Compound & Symmetry & System & Functional & Remark & Result \\
\hline
zinc-blende InAs & F-43m & Ge on As's site & hybrid DFT (HSE06) & this method missed its lab check & highest thermodynamically stable charge state 0.00 e; lowest stable charge state -1 e \\
gas-phase reaction Ta(NEt)(OtBu)3 → Ta(NEt)(OH)(OtBu)2 + Me2C=CH2 & - & - & transition-state theory on ωB97M-V//PBE0-D3(BJ) & not checked against measurements & log10 of the high-pressure-limit unimolecular rate constant k∞ in s⁻¹ at 200 °C -12.6; log10 of the high-pressure-limit unimolecular rate constant k∞ in s⁻¹ at 300 °C -7.9; log10 of the high-pressure-limit unimolecular rate constant k∞ in s⁻¹ at 400 °C -4.7 \\